First-principles data

Calculations on Mo2RuNiSi2 [R3m] with GGA-PBEsol yield a net magnetic moment of 0.1 μB/atom.
Calculations on V2CrS4Se2 [P3m1] (+0.75% biaxial strain in the (0001) plane) with r2SCAN+rVV10 yield a net magnetic moment of 0.4 μB/atom.